With LDA on r2SCAN+rVV10 geometries, we obtain for (111)-oriented polar orthorhombic Hf0.5Zr0.5O2 (space group Pca2_1) between short-circuited (0001)-oriented ruthenium electrodes (6 cation planes thick, ordered alloy, hcp Ru strained to fit the film, abrupt single-domain model, polarization counted from cubic fluorite, with V in place of all the outermost cations and 1/2 O added for each outermost cation at its top interface, polarized away from the top interface) (remark: the same calculation in HSE06 missed its lab check; sensitive to spin) an electron barrier (interface that the polarization points away from) of 1.77 eV, an electron barrier (interface that the polarization points toward) of 1.73 eV, a hole barrier (interface that the polarization points away from) of 2.15 eV and a hole barrier (interface that the polarization points toward) of 2.19 eV. Calculations on a shorted capacitor of wurtzite Al0.67Sc0.33N (0001) between Ti-ended TiN(111) electrodes (8 cation planes thick, ordered alloy with zigzag chains of the rarer cation, rock-salt TiN strained to fit the film, abrupt single-domain model, with Ta in place of the metal of the electrode's first plane at its top interface, polarized away from the top interface) with LDA on r2SCAN+rVV10 geometries (remark: the same calculation in HSE06 missed its lab check; the electrode is strained by up to 5.6%; an electrode reconstructed) yield an electron barrier (interface that the polarization points away from) of 0.49 eV, an electron barrier (interface that the polarization points toward) of 1.39 eV, a hole barrier (interface that the polarization points away from) of 2.37 eV and a hole barrier (interface that the polarization points toward) of 1.46 eV.